SevenNet-l3i5 (machine-learned potential) gives C9Ca9SeTe2 (P-62m) a volume per atom of 20.3 Å^3/atom. r2SCAN-L gives Al6Co5 (Immm) (+1.6% uniaxial deformation along [100], cell otherwise fixed) a mean density of states in a window of roughly ±0.4 eV centred on EF of 0.443 states/eV per atom. PBEsol gives Co7RuTa4 (P2/m) an a of 4.770 Å, a lattice parameter b of 4.717 Å, a c lattice constant of 6.705 Å, a density of 13.62 g/cm3, a mean NN distance of 2.473 Å and a ∠(a, c) of the conventional cell of 90.78 deg. r²SCAN gives Ca2O6RhZn (C2/m) (pressure: 2.5 GPa) an a of 9.360 Å, a lattice parameter b of 5.410 Å, a c lattice constant of 5.500 Å, a density of 5.023 g/cm3, a mean NN distance of 2.006 Å and a minimum first-shell distance around Rh of 1.920 Å. PBEsol+DMFT predicts that Fe2IrPd8 (C2/m) has a maximum dynamically screened moment of a d shell in the paramagnetic state of 2.970 μ_B and a highest instantaneous on-site magnetic moment of the d electrons of 3.079 μ_B. HSE06 predicts that Ca3In2O5Se (P4/mmm) has a calculated direct gap Eg,dir of 2.216 eV. LDA predicts that CoPdSi (P6_3/mmc) has a calculated VBM–CBM gap of 0.00 eV. HSE06 predicts that Hg2Mg5S4Se3 (R3m) has a calculated VBM–CBM gap of 1.18 eV. SCAN+rVV10 gives Ni2Pt2Rh (C2/m) a net magnetization of 0.64 μ_B/atom. HSE06 predicts that Be2MgS5Zn2 (R3m) (ordered, space group R3m, 30% unlike pairs) has an energy difference ΔE with respect to the R3m arrangement having 20% dissimilar-atom pairs of -1.678 meV atom⁻¹. PBEsol gives CaGe4O10Sr (P1) a volume per atom of 11.7 Å^3/atom. PET-MAD-S 1.6+D3(BJ) (machine-learned potential) predicts that AgAlCd2S4 (I-42m) (remark: without LO-TO splitting) has a top zone-centre optical mode of 436 cm-1. GFN1-xTB (tight binding) predicts that Pt2S8SnTi (C2/m) has a directionally averaged hole effective mass (harmonic mean) of 0.664 m0. PET-OMat-S (machine-learned potential) gives La8P2SSeTe4 (C2/m) a volume per atom of 30.5 Å^3/atom. rev-vdW-DF2 gives BGaN2 (Aem2) (pressure: 4 GPa) (remark: doubtful) an electron effective mass of 0.80 m0. HSE06 gives CS2Sc4Se (Imma) (ordered, space group Imma, 62% unlike pairs) (remark: doubtful: it includes the strain energy of another functional's geometry) a formation energy from the elements of -1.70 eV/atom.